Calculated properties

Task: estimate the CHGNet 0.3.0 (machine-learned potential) result for rhombohedral AlCr<sub>2</sub>ScO<sub>6</sub> in R3 (remark: without LO-TO splitting).
Answer: highest phonon wavenumber at q = 0 (without LO–TO splitting) 625 1/cm

Q: What does PET-MAD-S 1.6 (machine-learned potential) give for monoclinic Ga<sub>4</sub>Ca<sub>3</sub>Si<sub>2</sub> in C2/m (remark: without LO-TO splitting)?
A: The highest phonon wavenumber at q = 0 (without LO–TO splitting) is 375 1/cm.